DFT results

Q: What does r2SCAN meta-GGA give for B12 Pa1 (P63/mmc)?
A: The shear modulus is 133 GPa and the Young's modulus is 336 GPa.